Computed values

Task: estimate the r²SCAN result for NaSr3NbO6 (R-3c).
Answer: Sr quadrupolar coupling constant C_Q (absolute value) 40.9 MHz, highest ν_NQR(Sr) 6.82 MHz, Nb-site V_zz 0.78 ×10²¹ V/m², EFG asymmetry parameter η at the Nb site 0.00, Nb quadrupolar coupling constant C_Q (absolute value) 6.07 MHz and highest ν_NQR(Nb) 1.01 MHz

Task: estimate the r²SCAN result for CoMn (R-3m).
Answer: Co quadrupolar coupling constant C_Q (absolute value) 23.6 MHz and highest ν_NQR(Co) 5.06 MHz

Q: What does r²SCAN+U+rVV10 give for HfI₆V (P-31m)?
A: The V quadrupolar coupling constant C_Q (absolute value) is 0.025 MHz, the highest ν_NQR(V) is 0.005 MHz, the I-site V_zz is -26.7 ×10²¹ V/m², the EFG asymmetry parameter η at the I site is 0.47, the I quadrupolar coupling constant C_Q (absolute value) is 445 MHz and the highest ν_NQR(I) is 128 MHz.

Task: estimate the r²SCAN result for BaGePdSn₂ (I4mm).
Answer: Ge quadrupolar coupling constant C_Q (absolute value) 29.1 MHz and highest ν_NQR(Ge) 4.84 MHz

Task: estimate the r²SCAN+rVV10 result for Ca4BiAsN (I4mm).
Answer: As quadrupolar coupling constant C_Q (absolute value) 2.98 MHz, highest ν_NQR(As) 1.49 MHz, N-site V_zz 1.60 ×10²¹ V/m², EFG asymmetry parameter η at the N site 0.00, N quadrupolar coupling constant C_Q (absolute value) 0.790 MHz and highest ν_NQR(N) 0.593 MHz

Q: What does r²SCAN give for Ca₄Mg (I4/m)?
A: The Mg quadrupolar coupling constant C_Q (absolute value) is 0.492 MHz and the highest ν_NQR(Mg) is 0.148 MHz.

Q: What does r²SCAN give for Ti6Ge2As (P-62m)?
A: The As quadrupolar coupling constant C_Q (absolute value) is 44.3 MHz and the highest ν_NQR(As) is 22.1 MHz.

Q: What does r²SCAN give for SrCaAl (C2/m)?
A: The Ca quadrupolar coupling constant C_Q (absolute value) is 2.60 MHz, the highest ν_NQR(Ca) is 0.535 MHz, the Al-site V_zz is -0.64 ×10²¹ V/m², the EFG asymmetry parameter η at the Al site is 0.82, the Al quadrupolar coupling constant C_Q (absolute value) is 2.28 MHz and the highest ν_NQR(Al) is 0.622 MHz.

Task: estimate the r²SCAN result for Co₂NiPt₉ (P4/mmm).
Answer: Ni quadrupolar coupling constant C_Q (absolute value) 22.8 MHz and highest ν_NQR(Ni) 11.4 MHz

Task: estimate the r²SCAN result for AsO₅ScSr (C2/c).
Answer: Sc quadrupolar coupling constant C_Q (absolute value) 69.4 MHz, highest ν_NQR(Sc) 14.8 MHz, As-site V_zz 1.73 ×10²¹ V/m², EFG asymmetry parameter η at the As site 0.53, As quadrupolar coupling constant C_Q (absolute value) 13.0 MHz and highest ν_NQR(As) 6.78 MHz

Q: What does r²SCAN give for AuGaNbZn (Pmmm)?
A: The Zn quadrupolar coupling constant C_Q (absolute value) is 13.0 MHz, the highest ν_NQR(Zn) is 3.76 MHz, the Ga-site V_zz is 11.0 ×10²¹ V/m², the EFG asymmetry parameter η at the Ga site is 0.14, the Ga quadrupolar coupling constant C_Q (absolute value) is 45.6 MHz and the highest ν_NQR(Ga) is 22.9 MHz.

Q: What does r²SCAN+rVV10 give for RbAlThTe4 (P21/m)?
A: The Al quadrupolar coupling constant C_Q (absolute value) is 2.91 MHz, the highest ν_NQR(Al) is 0.779 MHz, the Th-site V_zz is -27.6 ×10²¹ V/m², the EFG asymmetry parameter η at the Th site is 0.91, the Th quadrupolar coupling constant C_Q (absolute value) is 2075 MHz and the highest ν_NQR(Th) is 557 MHz.